Simulation summary

compound & system & functional & remark & result \\
\hline
one bismuth atom on an unsupported 1T-phase PtSe$_2$ monolayer with one selenium vacancy on the upper side & where it lands from above & r2SCAN+rVV10 & this method missed its lab check & vertical displacement from the sheet midplane, upward positive 1.66 angstrom \\
lone copper adatom on suspended monolayer 1H-MoSe$_2$ with one oxygen dopant replacing an Se atom of the upper face & where it lands from below & r2SCAN+rVV10 & this method missed its lab check & vertical displacement from the sheet midplane, upward positive -2.87 angstrom \\
isolated Cu atom on substrate-free single-layer h-BN with a 21.8° misorientation tilt boundary of pentagons and heptagons having homonuclear B-B bonds & at the transition state for passing through & r2SCAN+rVV10 & - & vertical displacement from the sheet midplane, upward positive 0.05 angstrom; Bader charge of Cu 0.31 e; Hirshfeld magnetic moment of Cu 0.24 μB; total spin moment of the cell 1 μB; minimum Cu–N separation 1.79 angstrom; minimum Cu–B separation 1.90 angstrom \\
one Ag atom on free-standing monolayer 1H-MoS2 with one S vacancy in the upper face & at the transition state for passing through & r2SCAN+rVV10 & - & vertical displacement from the sheet midplane, upward positive -0.18 angstrom; Bader charge of Ag 0.03 e; Hirshfeld magnetic moment of Ag 0.05 μB; total spin moment of the cell 1 μB; minimum Ag–S separation 2.37 angstrom; minimum Ag–Mo separation 2.45 angstrom \\
lone copper adatom on suspended monolayer 1H-WSe$_2$ with a tungsten monovacancy & where it lands from above & r2SCAN+rVV10 & this method missed its lab check & vertical displacement from the sheet midplane, upward positive 0.24 angstrom \\
one Ti atom on free-standing monolayer h-BN with a Stone-Wales defect & where it lands from above & r2SCAN+rVV10 & this method missed its lab check; the atom heals the defect & vertical displacement from the sheet midplane, upward positive 1.70 angstrom \\
one Ni atom on free-standing monolayer 1T-PtSe2 with one Se vacancy in the upper face & where it lands from below & r2SCAN+rVV10 & this method missed its lab check & vertical displacement from the sheet midplane, upward positive -0.09 angstrom \\
one gallium atom on an unsupported 1T-phase TiS$_2$ monolayer with one sulfur vacancy on the upper side & where it lands from below & r2SCAN+rVV10 & this method missed its lab check & vertical displacement from the sheet midplane, upward positive -3.12 angstrom \\
one tantalum atom on an unsupported 1T-phase SnS$_2$ monolayer with one sulfur vacancy on the upper side & at the transition state for passing through & r2SCAN+rVV10 & - & vertical displacement from the sheet midplane, upward positive 1.81 angstrom; Bader charge of Ta 1.40 e; Hirshfeld magnetic moment of Ta 0.25 μB; total spin moment of the cell 1 μB; minimum Ta–S separation 2.20 angstrom; minimum Ta–Sn separation 2.71 angstrom \\
single Ni atom on freestanding 1H-TaS$_2$ monolayer with one S vacancy in the top S layer & at the transition state for passing through & rev-vdW-DF2 & - & vertical displacement from the sheet midplane, upward positive -0.21 angstrom; Bader charge of Ni 0.03 e; Hirshfeld magnetic moment of Ni 0.00 μB; total spin moment of the cell 0 μB; minimum Ni–S separation 2.17 angstrom; minimum Ni–Ta separation 2.34 angstrom \\
one ruthenium atom on an unsupported 1T-phase PtSe$_2$ monolayer with one selenium vacancy on the upper side & at the transition state for passing through & r2SCAN+rVV10 & the top is a crossing of two electronic states & vertical displacement from the sheet midplane, upward positive -2.32 angstrom; Bader charge of Ru 0.45 e; Hirshfeld magnetic moment of Ru 2.23 μB; total spin moment of the cell 2 μB; minimum Ru–Se separation 2.41 angstrom; deformation energy of the sheet 0.24 eV \\
isolated C atom on suspended monolayer h-BN with one N monovacancy & the relaxed defect's two sides differ, and one is called the upper, where it lands from above & r2SCAN+rVV10 & - & height above the sheet's mid-plane 0.07 Å; Bader charge on C -2.13 e; magnetic moment in the PAW sphere of C 0.31 μB; minimum C(guest)–B(sheet) distance 1.50 angstrom; largest shift in position of a sheet atom 0.47 angstrom; M$_{tot}$ (spin) 1 μB \\
single Fe atom on freestanding InSe monolayer with one Se vacancy in the top Se layer & at the transition state for passing through & r2SCAN+rVV10 & - & vertical displacement from the sheet midplane, upward positive -1.47 angstrom; Bader charge of Fe 0.48 e; Hirshfeld magnetic moment of Fe 2.67 μB; total spin moment of the cell 2 μB; minimum Fe–Se separation 2.46 angstrom; minimum Fe–In separation 2.56 angstrom \\
lone lithium atom on a free-standing one-layer 1H-MoS$_2$ membrane with a top-side S vacancy dimer & where it lands from above & r2SCAN+rVV10 & this method missed its lab check & vertical displacement from the sheet midplane, upward positive 2.45 angstrom \\
one vanadium atom on an unsupported 1T-phase SnS$_2$ monolayer with one sulfur vacancy on the upper side & where it lands from below & r2SCAN+rVV10 & this method missed its lab check & vertical displacement from the sheet midplane, upward positive -2.27 angstrom \\
Ag adatom on freestanding h-BN (monolayer) with a Stone-Wales bond-rotation defect & at the transition state for passing through & r2SCAN+rVV10 & the atom heals the defect & vertical displacement from the sheet midplane, upward positive 1.83 angstrom; Bader charge of Ag 0.69 e; Hirshfeld magnetic moment of Ag 0.14 μB; total spin moment of the cell 1 μB; minimum Ag–N separation 2.18 angstrom; minimum Ag–B separation 2.40 angstrom \\